First-principles data

formula  symmetry  case  method  remark  result  observed
Ti6MoCu  I4/mmm  -  r2SCAN meta-GGA  -  density of states within about 0.4 eV of the Fermi level 1.199 states/eV per atom  -
Sr4SbAs  P4/mmm  Ca substituting for Sr, 1 in 16  r²SCAN-L  -  density of states within about 0.4 eV of the Fermi level 0.499 states/eV per atom  -
Cu3Au-type NbIr3  -  tantalum substitutional on iridium, 1 in 24  HSE06 hybrid DFT  -  density of states within about 0.4 eV of the Fermi level 0.297 states/eV per atom  -
Ir2Si  Pnma  arsenic substitutional on silicon, 1 in 8  AM05  -  density of states within about 0.4 eV of the Fermi level 0.519 states/eV per atom  -
Cu5Ge  R32  gallium substitutional on germanium, 1 in 4  r2SCAN meta-GGA  -  density of states within about 0.4 eV of the Fermi level 0.266 states/eV per atom  -
Pt5PdTe12  C2/m  -  r²SCAN+D3(BJ)  -  density of states within about 0.4 eV of the Fermi level 0.339 states/eV per atom  -
Ca3Au2Ga7  C2/m  -  r²SCAN+rVV10  -  density of states within about 0.4 eV of the Fermi level 0.333 states/eV per atom  -
TiNb2Ru4Al  R-3m  -  MS0  -  density of states within about 0.4 eV of the Fermi level 0.483 states/eV per atom  -
Zr5Ti3N8  Cmm2  -  r2SCAN meta-GGA  -  density of states within about 0.4 eV of the Fermi level 0.378 states/eV per atom  -
HfWSi2C4  P3m1  -  HISS  -  density of states within about 0.4 eV of the Fermi level 0.271 states/eV per atom  -
Ti3Ni2Al  P4/mmm  -  GAM  -  density of states within about 0.4 eV of the Fermi level 1.154 states/eV per atom  -
FeAlGe  P4_2/mmc  gallium substitutional on aluminum, 25% Ga  HSE06 hybrid DFT  -  density of states within about 0.4 eV of the Fermi level 0.368 states/eV per atom  -
Hf3S4Te2  P-3m1  neutral Te vacancy, 36-atom cell  DFT-LDA  -  density of states within about 0.4 eV of the Fermi level 0.317 states/eV per atom  -
CaY3  P-6m2  -  r2SCAN meta-GGA  -  density of states within about 0.4 eV of the Fermi level 1.608 states/eV per atom  -
InGaSb2  R3m  lead substitutional on indium (site 2 of 2), 1 in 8  BEEF-vdW  -  density of states within about 0.4 eV of the Fermi level 0.133 states/eV per atom  -
La4PtSeTe2  Imma  -  r2SCAN meta-GGA  -  density of states within about 0.4 eV of the Fermi level 0.713 states/eV per atom  -
Ca8Pt5Au  I-4  -  r²SCAN+SOC  -  density of states within about 0.4 eV of the Fermi level 0.412 states/eV per atom  -
A15 Ta3Sn  -  beryllium substitutional on tin, 12.5% Be  TASK  doubtful: the average over energy may be far from the value at the Fermi level itself, and can even change the other way  density of states within about 0.4 eV of the Fermi level 0.896 states/eV per atom  -
Y7Ga3N2  P2/m  mercury substitutional on gallium (12-fold site), 1 in 6  DFT-LDA  -  density of states within about 0.4 eV of the Fermi level 0.536 states/eV per atom  -
Ru2Rh3CoAl6  I4/mmm  neutral ruthenium-on-rhodium antisite defect (site 2 of 2), 24-atom cell  vdW-DF-cx  -  density of states within about 0.4 eV of the Fermi level 0.375 states/eV per atom  -
AlB2-type zirconium diboride  P6/mmm  vanadium substitutional on zirconium, 1 in 8  r²SCAN+SOC  -  density of states within about 0.4 eV of the Fermi level 0.172 states/eV per atom  -
Ta3Pd  Pm-3n  neutral vacancy on the palladium sublattice, 32-atom cell  r²SCAN+SOC  -  density of states within about 0.4 eV of the Fermi level 0.907 states/eV per atom  -
mercury chromium selenide  I4_1/amd  gold substitutional on mercury, 1 in 4  r²SCAN+rVV10  -  density of states within about 0.4 eV of the Fermi level 0.213 states/eV per atom; spin polarisation near the Fermi level 48.01 %; net spin moment of the cell 23.19 μB; largest spin moment on one atom 3.065 μB  -
Ti2GaC MAX phase  P6_3/mmc  -  HSE06 hybrid DFT  -  density of states within about 0.4 eV of the Fermi level 0.265 states/eV per atom  -
In4Au3SnBi  P3m1  -  r²SCAN-L  -  density of states within about 0.4 eV of the Fermi level 0.368 states/eV per atom  -
V12MnAl3  Pmmm  neutral vacancy on the aluminum sublattice (site 2 of 2), 32-atom cell  HSE06 hybrid DFT  -  density of states within about 0.4 eV of the Fermi level 0.824 states/eV per atom  -
Pt2CuGa  P4/mmm  neutral copper-on-platinum antisite defect, 32-atom cell  HSE06 hybrid DFT  -  density of states within about 0.4 eV of the Fermi level 0.175 states/eV per atom  -
iron  I4/mmm  -  DFT (PBEsol)  -  density of states within about 0.4 eV of the Fermi level 1.631 states/eV per atom; largest spin moment on one atom 0.000 μB  Fe (γ, Fm-3m): ordered moment = 0.7 μB (for Fe, neutron diffraction)
MgIn4Ga4  I4/mmm  neutral hydrogen interstitial defect, 27-atom cell  DFT (PBEsol)  -  density of states within about 0.4 eV of the Fermi level 0.392 states/eV per atom  -
Sr2NiTaO6  I4/m  lanthanum substitutional on strontium, 1 in 8  r2SCAN meta-GGA  -  density of states within about 0.4 eV of the Fermi level 0.124 states/eV per atom; spin polarisation near the Fermi level 93.85 %; net spin moment of the cell 5 μB; largest spin moment on one atom 1.157 μB  -
Hf2Pt9Sb  P4/mmm  vanadium substitutional on hafnium, 1 in 4  DFT (PBEsol)  -  density of states within about 0.4 eV of the Fermi level 0.579 states/eV per atom; spin polarisation near the Fermi level 25.74 %; net spin moment of the cell 1.862 μB; largest spin moment on one atom 1.533 μB  -
Pt6AuCu5  Immm  -  BEEF-vdW  -  density of states within about 0.4 eV of the Fermi level 1.000 states/eV per atom  -